formula, symmetry, system, functional, result
CoPd3, P4/mmm, "(110) face, 3.8 Å thick film", DFT-r2SCAN, E_vac − EF 4.91 eV
α-PbO2-type stannic oxide, -, "titanium-on-tin substitution, site fraction 1/8", DFT-r2SCAN, lattice parameter along the a axis 4.712 Å; length of lattice vector b 5.719 Å; lattice parameter c 5.192 Å; mean distance between the dopant and its 6 nearest neighbours 1.990 Å; atomic volume change ΔΩ/Ω0 -1.718 %
RuNiSi, Pnma, -, r2SCAN+rVV10, mean density of states in a window of roughly ±0.4 eV centred on EF 0.762 states/eV per atom
AgCuAu2Sn2, Immm, "(001) face, 20.3 Å thick film", DFT-r2SCAN, surface formation energy 0.74 J/m2